Formula  Space group  Case  Method  Remark  Result
ordered MoSe0.25S0.75Te  -  Ta incorporated on the Mo sublattice (next to 2 S, 1 Se and 3 Te) in a sheet, 1/16 substitution  GGA-PBEsol  doubtful  electron affinity (EA) 5.62 eV
CdZn2S2Se  Imm2  (1 0 0) surface, 6.0 Å thick film  revPBE  doubtful: it includes the strain energy of another functional's geometry  surface energy 0.37 J m-2
PdPtGeSi  Pmn21  -  GGA-PBE  doubtful: it includes the strain energy of another functional's geometry  enthalpy of formation -0.53 eV/atom
Heusler TiFe2Sn  Fm-3m  (110) surface, 8.4 Å film  GGA-PBE  doubtful: it includes the strain energy of another functional's geometry  surface energy 2.00 J m-2
LiPd7  Fm-3m  neutral missing Pd atom (next to 2 Li and 10 Pd), 32-atom supercell  WC  doubtful  density of states within about 0.4 eV of the Fermi energy 1.150 states/eV per atom
BaZn2Sn2  -  slab model of the (100) surface, about 7 Å thick, with cesium in place of the outermost barium  GGA-PBEsol  -  calculated band-gap energy 0.00 eV
ordered W0.5Mo0.5S1.75Te0.25  Cm  neutral Mo self-interstitial, relative to the pure elements, supercell of 24 atoms  optB86b-vdW  doubtful: it includes the strain energy of another functional's geometry  formation energy E_f 2.24 eV
Nb6AlSb  Pm-3  neutral Nb on the Sb site, relative to the pure elements, supercell of 32 atoms  GGA-PBE  -  formation energy E_f 0.68 eV